Calculated properties

Within DFT-PBEsol, Ag3NbS2Te2 (Cmm2) is found to have a polycrystalline transverse sound velocity of 1.613 km/s and a Debye temperature ΘD from the average sound velocity of 175.7 K.

Within DFT-HSE06, rubidium lead iodide (RbPbI3) (I4/mcm) is found to have a formation energy per atom of -1.16 eV per atom.